Calculated properties

crystal & symmetry & theory & remark & excess enthalpy over a mechanical mixture of P3m1 AlBN$_2$ and P3m1 ScBN$_2$ [meV/atom] \\
\hline
Al2 B3 N6 Sc1 & P31m & HSEsol & doubtful: it includes the strain energy of another functional's geometry & 8.647 \\
Al1 B3 N6 Sc2 & P31m & HSE06 & doubtful: it includes the strain energy of another functional's geometry & 15.50 \\